Computed values

Calculations on ordered SnS1.5Se0.5 [Pmc21] with PBE+D3(BJ) yield a lattice constant a of 3.706 angstrom, a length of lattice vector b of 6.409 angstrom, a cell parameter along the c axis of 11.80 angstrom, a crystal density of 4.891 g/cm^3, a mean nearest-neighbour (NN) spacing of 2.603 angstrom and an average interlayer spacing of 5.898 angstrom.

Calculations on a neutral Zr vacancy (V(Zr)) (site 2 of 4) in HfZr4C2N3 [Cm] (30-atom cell, from the pure elements) with GGA-PBE (remark: doubtful) yield a defect formation energy of 3.51 eV.

Calculations on a neutral Ga vacancy (V(Ga)) in alpha-CuGaO2 (28-atom cell, from the pure elements) with r²SCAN yield a defect formation energy of 6.28 eV.

Calculations on Au3Ag (010) [C2/m] (5.7 Å film) with GGA-PBEsol yield a specific surface energy of 1.23 J/m².

Calculations on ordered CdS0.75Se0.25 (010) [Cm] (4.2 Å film) with PBE0@PBE yield an ionization energy of 7.12 eV.

Calculations on ordered PtGe0.5Si0.5 [Pmc21] with GGA-PBEsol yield an E_f of -0.61 eV/atom.

Calculations on a neutral As-on-Ti antisite in Cu4TiP2As2 [P4/mmm] (36-atom cell) with GGA-PBEsol yield a density of states within about 0.4 eV of the Fermi energy of 0.513 states/eV per atom.

With GGA-PBE, we obtain for CdHg2Te3 (010) [Imm2] (20.7 Å film) (remark: doubtful: it includes the strain energy of another functional's geometry) a specific surface energy of 0.10 J/m².

Calculations on ordered In0.2Al0.8P (11-20) [R3m] (3.9 Å film) with PBE+D3(BJ) yield a theoretical VBM–CBM gap of 2.25 eV.

Calculations on K2NaSb [P63mc] with DFT-LDA yield an E_f of -0.42 eV/atom.

Calculations on ordered Sn0.25Si0.75 (100) [Pmma] (7.9 Å film, hydrogen-capped) with RPBE (remark: doubtful: it includes the strain energy of another functional's geometry) yield a surface energy referenced to the bulk and molecular H2 of 0.071 J/m².

With GGA-PBEsol, we obtain for As substituting for S (site 2 of 3) in Cd5ZnS5Se [P2] (1 in 10) a ΔE_sub of 2.09 eV.

Calculations on PbSi2C3 (100) [Imm2] (4.9 Å film) with PBE+D3 yield a work function φ of 4.53 eV.

With r²SCAN, we obtain for Zn substituting for Al in In2AlAsSb2 [P3m1] (1 in 4) a lattice constant a of 4.392 angstrom, a cell parameter along the c axis of 11.02 angstrom, a ⟨d⟩ from the doped site to its 4 NNs of 2.625 angstrom and a change in cell volume per atom of -0.891 %.

Calculations on a (11-20)-oriented film of K2PtC2 (about 10 Å thick (on the ordered crystal's own axes), with Cs for the outermost K) with HSE06@PBE yield a theoretical E_g^dir of 1.801 eV.

Calculations on a neutral Se vacancy (V(Se)) (next to 3 Bi and 3 Sb) in a sheet of BiSbSe3 (35-atom cell) with r²SCAN yield an out-of-plane distance between the outermost atoms of 7.274 angstrom, an average outward relaxation of the first-neighbor shell around the defect of -0.060 angstrom and a maximum change in position of a host atom of 0.458 angstrom.

Calculations on ordered In0.5Ga0.5P [Amm2] with GGA-PBE yield a direction-averaged hole mass m_h (harmonic mean) of 0.152 m0.

With BLYP, we obtain for face-centered cubic Sn (110) (8.5 Å film) a density of states within about 0.2 eV of the Fermi energy of 0.659 states/eV per atom.

Calculations on α-Pt2Si (101) (9.9 Å film) with GGA-PBE yield a mean nearest-neighbour (NN) spacing of 2.419 angstrom, a height difference between the highest and lowest nuclei in the film of 7.769 angstrom and a shortest nearest-neighbor distance of 2.383 angstrom.

In the lab, the (001) surface of Cu (Fm-3m) shows a work function of 4.59 eV (fcc, single crystal, (001) face). Calculations on Cu (001) (3.6 Å film) with GGA-PBEsol yield a work function φ of 4.85 eV.

Calculations on a neutral Ga-on-Sb antisite (Ga(Sb)) (site 2 of 3) in In3GaPSb3 [Pmm2] (32-atom cell, from the pure elements) with r²SCAN (remark: doubtful: it includes the strain energy of another functional's geometry) yield a defect formation energy of 1.34 eV.

When bulk In2S3 (I41/amd) is measured, the band gap is 1.96 eV. With WC, we obtain for In2S3 (10-11) [R-3c] (11.0 Å film) a theoretical VBM–CBM gap of 0.79 eV.

With PBEsol+U, we obtain for N on the O site (N(O)) in rutile TiO2 (1 in 16) a M_tot per cell of 0.999 μB and a largest on-site spin moment of 0.476 μB.

With DFT-LDA, we obtain for CaSn [Cmcm] (remark: doubtful) a mean Fermi speed of 3.830 10⁵ m/s.